* SbSe2 (#164), nanosheet, 1 layer thick: r2SCAN+D3(BJ) cleavage energy E_cl 0.35 J/m2
* Ti2PSe2 (R-3m), sheet, 2 layers: rVV10 cleavage energy E_cl 0.50 J/m2
* TaSnSe4 (#12), nanosheet, 2 monolayers: r2SCAN+D3(BJ) cleavage energy E_cl 0.37 J/m2
* ZrTiTe4 (#12), nanosheet, 1 layer thick: rev-vdW-DF2 (remark: doubtful: two programs disagree under rev-vdW-DF2) cleavage energy E_cl 0.41 J/m2
* In2S3 (#55), nanosheet, 2 monolayers: r2SCAN+D3(BJ) cleavage energy E_cl 0.38 J/m2
* HfSTe (P2/m), sheet, 1 layer: BEEF-vdW cleavage energy E_cl 0.22 J/m2
* Pb2CdI6 (#162), nanosheet, 2 monolayers: r2SCAN+D3(BJ) cleavage energy E_cl 0.17 J/m2
* Ag2BrCl3 (#6), nanosheet, 1 layer thick: DFT (LDA) cleavage energy E_cl 0.28 J/m2